Calculated properties

When cyclo[C(CHC)CCCHCHCH]* → CCHCHCHC(C)CHC* on Ru(10-11) is calculated with harmonic transition-state theory on r²SCAN+rVV10//rev-vdW-DF2 (remark: the same calculation in rev-vdW-DF2 missed its lab check on barriers; the barrier may be far too high, as the path may not begin at the reactant's lowest pose), the log10(k1/s⁻¹), forward step, T = 200 °C is -0.3, the log10(k1/s⁻¹), forward step, T = 300 °C is 2.2, the log10(k1/s⁻¹), forward step, T = 400 °C is 3.9 and the log10 kb(300 °C) in s⁻¹, backward reaction is -2.7.